PBEsol gives wurtzite-kesterite Cu₂ZnSiS₄ (under biaxial strain of +2.4% in the (100) plane, other dimensions fixed) a total energy per atom referenced to zero strain of 12.00 meV atom⁻¹ and an average of the two in-plane principal stresses (tension taken as positive) of 4.326 GPa. PBEsol predicts that CdPd₂Cu (Fm-3m) (at the lattice parameters of ZnPd₂Cu) has a lowest optical-branch frequency at the BZ center (negative for an imaginary mode) of 189.8 1/cm. PBEsol0 gives Hg4CdS5 (I-4m2) a calculated direct gap E_g,dir of 1.101 eV. HSE06 predicts that Ba₂AgAuO₄ (C2/m) (remark: doubtful) has a hole effective mass (harmonic mean over directions) of 1.479 mₑ. PET-OMAD-S+D3(BJ) (machine-learned potential) gives wurtz-stannite Ag₂CdSiS₄ ((010) biaxial strain, ε = +1.6%) (remark: without LO-TO splitting) a highest optical phonon frequency at Γ of 525 1/cm. HSE06 predicts that Ti2NbB2 (P4/mbm) (on the lattice of Ti2VB2) has a calculated energy band gap of 0.00 eV. PET-OMAD-S (machine-learned potential) gives Al₂AsSb (P-4m2) ((001) biaxial strain, ε = -2.4%) a lowest optical-branch frequency at the BZ center (negative for an imaginary mode) of 73.51 1/cm, an orientation-averaged phonon thermal conductivity at 300 K of 35.41 W/mK, a phonon thermal conductivity κ_ph in the plane normal to c at 300 K of 35.92 W/mK, a c-axis κ_lat at 300 K of 34.41 W/mK and a κ_l,avg (300 K, no isotope scattering) of 35.98 W/mK. MS-PBEl gives beta-Nb2C (P-31m) an enthalpy of formation of -0.54 eV/atom. Experiment gives Nb2C (phase not stated) a formation enthalpy of -190 kJ/mol (298 K). PBEsol predicts that MgZn₂Be₃As₃H₃ (R3) has an enthalpy of formation of 0.02 eV/atom. PBEsol gives Mg₂Y₃Ag (P4/mmm) (at the lattice parameters of Mg₂Sc₃Ag) a c-axis resistivity–mean free path product of 24.93 10⁻¹⁶ Ω m². HSE06 predicts that B2 VRu (Pm-3m) (ε_[111] = +3%, uniaxial) has a calculated energy band gap of 0.00 eV. Measurements on unstrained VRu (CsCl type, Pm-3m) find a band gap of 0 eV (a metal, no gap). MACE-MPA-0 (machine-learned potential) predicts that La₃YO (Pm-3m) (at 1 gigapascals) (remark: without LO-TO splitting) has a highest optical phonon frequency at Γ of 269 1/cm. HSE12s gives Cu₂TlAlS₄ (I-42m) a m_e* of 0.21 mₑ. r2SCAN gives RbHgScF₆ (P312) (ε_[11-20] = +2.4%, uniaxial) (remark: doubtful: two programs disagree under PBEsol) a lattice parameter c of 5.686 Å. r2SCAN predicts that In₄Ga₃As₇ (R3m) (remark: without LO-TO splitting) has a highest optical phonon frequency at Γ of 267 1/cm. PET-MAD-S 1.6 (machine-learned potential) predicts that Zr₅RuAl₄ (P4/mmm) has a mean atomic volume of 18.9 Å3/atom.